Crystal  Space group  Functional  Atomic volume [Å3/atom]
Cs3AgSn4  Pmmn  DFT (PBE)  46